Simulation summary

tungsten on the gallium site near the interface of a-Al2O3 on a-InGa3Zn2O8, distance from interface 1 into the amorphous InGa3Zn2O8: 6.3 Å
functional: HSE06
remark: one site in one model; the glass itself may hold the carrier; includes a wider rearrangement of the stack; this method missed its lab check
defect level (+3/+2) above EV of a-InGa3Zn2O8: 2.22 eV

substitutional aluminum (Al_Ga) with additional hydrogen near the a-HfO2/a-InGa3Zn2O8 heterointerface, distance from interface 1 into the amorphous InGa3Zn2O8: 1.1 Å
functional: r2SCAN
remark: one site in one model; one charge is only metastable; the same calculation in HSE06 missed its lab check
defect level (+1/-1) above EV of a-InGa3Zn2O8: 3.15 eV